Simulation summary

| Crystal | System | Theory | Remark | Stable charge across the gap of monolayer WSe2 [e] |
|---|---|---|---|---|
| O vacancy with added 2 F near the interface of amorphous HfO2 on monolayer WSe2 | 2.0 Å into the amorphous HfO2 from interface 1 | r²SCAN+rVV10 | one site in one model; shallow levels aren't counted | 0.00 |